Simulation summary

| crystal | method | remark | result |
|---|---|---|---|
| reaction (MeCp)* + O* → cyclo[C(CH2)CHCHCHCH]* + OH* on Ir(111) | rev-vdW-DF2 | the barrier may be too low, as DFT didn't follow the whole path | C-H separation at the saddle point for the dissociating bond 1.46 Å; TS H···O distance (bond formation) 1.13 Å; TS imaginary mode frequency with a frozen slab (absolute value) 728 1/cm; Bader charge on the adsorbate in the transition state (net) -0.68 e; ZPVE correction to the forward barrier height -0.15 eV |
| the reaction cyclo[CH(O)CH2CH2CHCHCH2CH2CH]* + O* → cyclo[CCH2CH2CH(O)CHCH2CH2CH]* + OH* on Rh(111) | rev-vdW-DF2 | - | C-H separation at the saddle point for the dissociating bond 1.38 Å; TS H···O distance (bond formation) 1.27 Å; TS imaginary mode frequency with a frozen slab (absolute value) 1544 1/cm; Bader charge on the adsorbate in the transition state (net) -1.14 e; ZPVE correction to the forward barrier height -0.22 eV |
| CHCHCHCHC* → CCHCHCHC* + H* on the Si-terminated (10$\bar{1}$1) surface of hexagonal MoSi$_{2}$ | rev-vdW-DF2 | - | C-H separation at the saddle point for the dissociating bond 1.65 Å; TS imaginary mode frequency with a frozen slab (absolute value) 1337 1/cm; Bader charge on the adsorbate in the transition state (net) -2.99 e; ZPVE correction to the forward barrier height -0.20 eV |
| cleavage of hydrogen from surface-bound C$_{2}$H$_{4}$, with CH$_{2}$CH and H both staying adsorbed, on Mo$_{5}$Si$_{3}$(110) terminated by silicon | rev-vdW-DF2 | - | C-H separation at the saddle point for the dissociating bond 1.65 Å; TS imaginary mode frequency with a frozen slab (absolute value) 993 1/cm; Bader charge on the adsorbate in the transition state (net) -1.53 e; ZPVE correction to the forward barrier height -0.15 eV |
| cleavage of hydrogen from surface-bound CH$_{3}$CH$_{2}$CH$_{2}$CH$_{3}$, with CH$_{3}$CH$_{2}$CH$_{2}$CH$_{2}$ and H both staying adsorbed, on Al$_{3}$Ti(110) terminated by aluminum | rev-vdW-DF2 | - | C-H separation at the saddle point for the dissociating bond 1.65 Å; TS imaginary mode frequency with a frozen slab (absolute value) 1201 1/cm; Bader charge on the adsorbate in the transition state (net) -0.97 e; ZPVE correction to the forward barrier height -0.18 eV |
| surface step CCCCHO* + O* → CCCCO* + OH* on the (110) face of molybdenum | rev-vdW-DF2 | - | C-H separation at the saddle point for the dissociating bond 1.65 Å; TS H···O distance (bond formation) 1.11 Å; TS imaginary mode frequency with a frozen slab (absolute value) 712 1/cm; Bader charge on the adsorbate in the transition state (net) -3.15 e; ZPVE correction to the forward barrier height -0.16 eV |
| dissociation of adsorbed CH$_{2}$C(CH)CH$_{2}$ into adsorbed CH$_{2}$C(C)CH$_{2}$ and H on Ru(0001) | rev-vdW-DF2 | - | C-H separation at the saddle point for the dissociating bond 1.59 Å; TS imaginary mode frequency with a frozen slab (absolute value) 806 1/cm; Bader charge on the adsorbate in the transition state (net) -0.70 e; ZPVE correction to the forward barrier height -0.11 eV |
| the reaction Ti(CH3)* → Ti(CH2)* + H* on Si-terminated TiSi(210) (axes b < c < a) | rev-vdW-DF2 | - | C-H separation at the saddle point for the dissociating bond 1.79 Å; TS imaginary mode frequency with a frozen slab (absolute value) 730 1/cm; Bader charge on the adsorbate in the transition state (net) -0.02 e; ZPVE correction to the forward barrier height -0.17 eV |
| CHCHCHCHCHC* dissociation into CHCHCCHCHC* and H* on the Si-terminated C49-TiSi$_{2}$(021) surface (a < c < b) | rev-vdW-DF2 | the barrier may be far too high, as the path may not begin at the reactant's lowest pose | C-H separation at the saddle point for the dissociating bond 1.57 Å; TS imaginary mode frequency with a frozen slab (absolute value) 922 1/cm; Bader charge on the adsorbate in the transition state (net) -3.04 e; ZPVE correction to the forward barrier height -0.16 eV |
| dissociation of adsorbed CH$_{3}$NC(CH$_{3}$)NCH into adsorbed CH$_{2}$NC(CH$_{3}$)NCH and H on the Al/Co-terminated CoAl(110) surface | rev-vdW-DF2 | - | C-H separation at the saddle point for the dissociating bond 1.52 Å; TS imaginary mode frequency with a frozen slab (absolute value) 834 1/cm; Bader charge on the adsorbate in the transition state (net) -1.48 e; ZPVE correction to the forward barrier height -0.16 eV |
| CH$_{3}$CNCH$_{2}$(ads) → CH$_{3}$CNCH(ads) + H(ads) on Ni-terminated δ-Ni$_{2}$Si(100) (axes b < a < c) | rev-vdW-DF2 | - | C-H separation at the saddle point for the dissociating bond 1.81 Å; TS imaginary mode frequency with a frozen slab (absolute value) 659 1/cm; Bader charge on the adsorbate in the transition state (net) -0.25 e; ZPVE correction to the forward barrier height -0.16 eV |
| C$_{2}$H$_{4}$* dissociation to CH$_{2}$CH* + H* over the Ru/Si-terminated CsCl-type RuSi(110) slab | rev-vdW-DF2 | - | C-H separation at the saddle point for the dissociating bond 1.70 Å; TS imaginary mode frequency with a frozen slab (absolute value) 626 1/cm; Bader charge on the adsorbate in the transition state (net) -0.36 e; ZPVE correction to the forward barrier height -0.16 eV |
| dissociation of adsorbed CH$_{3}$CH$_{2}$CH$_{2}$ into adsorbed CH$_{3}$CHCH$_{2}$ and H on the Al/Sc-terminated Al$_{3}$Sc(111) surface | rev-vdW-DF2 | - | C-H separation at the saddle point for the dissociating bond 1.52 Å; TS imaginary mode frequency with a frozen slab (absolute value) 797 1/cm; Bader charge on the adsorbate in the transition state (net) -0.69 e; ZPVE correction to the forward barrier height -0.16 eV |
| C5H6(a) → C5H5(a) + H(a) on NiAl(110) (Al/Ni-terminated) | rev-vdW-DF2 | - | C-H separation at the saddle point for the dissociating bond 1.57 Å; TS imaginary mode frequency with a frozen slab (absolute value) 523 1/cm; Bader charge on the adsorbate in the transition state (net) -0.33 e; ZPVE correction to the forward barrier height -0.18 eV |
| surface step CH$_{3}$CH(CH)NC(CH$_{3}$)NCH(CH)CH$_{3}$* + O* → CH$_{3}$CH(C)NC(CH$_{3}$)NCH(CH)CH$_{3}$* + OH* on the (0001) face of cobalt | rev-vdW-DF2 | - | C-H separation at the saddle point for the dissociating bond 1.40 Å; TS H···O distance (bond formation) 1.29 Å; TS imaginary mode frequency with a frozen slab (absolute value) 1510 1/cm; Bader charge on the adsorbate in the transition state (net) -2.02 e; ZPVE correction to the forward barrier height -0.13 eV |
| dissociation of adsorbed CH$_{2}$NHC into adsorbed CHNHC and H on Ni(111) | rev-vdW-DF2 | - | C-H separation at the saddle point for the dissociating bond 1.69 Å; TS imaginary mode frequency with a frozen slab (absolute value) 837 1/cm; Bader charge on the adsorbate in the transition state (net) -0.60 e; ZPVE correction to the forward barrier height -0.18 eV |